[r²SCAN] amorphous InGaZnO4 quenched at 3 K/ps, Ga atom (bonded to 4 O; 2.32 Å from the defect) at interstitial H (charge +1; as a hydroxyl; nearest metals Ga at 2.3 Å, Zn at 2.4 Å, Zn at 2.5 Å, Ga at 2.6 Å and Zn at 3.2 Å) (remark: such values missed their lab check; a learned potential made the glass): quadrupole coupling C_Q of ⁷¹Ga = 11.1 MHz, field-gradient asymmetry η = 0.86